With r2SCAN+rVV10, we obtain for AgCuF6 (space group R-3) a max. atomic moment of 1.08 Bohr magnetons and a Js of 0.00 T. Calculations on AgF6Pd (space group P-1) with r²SCAN yield a max. atomic moment of 0.55 Bohr magnetons, a Js of 0.11 T and an energy advantage of parallel spin alignment over the best alternative arrangement of 2 meV per magnetic atom.